[LDA] Sr3ZrHfTiO9 (Amm2, no. 38) (remark: doubtful: the cell and its end members may not have kept one structure): ΔE_mix vs. Cmmm Sr3ZrTi2O9 and Cmmm Sr3ZrHf2O9 = -1.831 meV per atom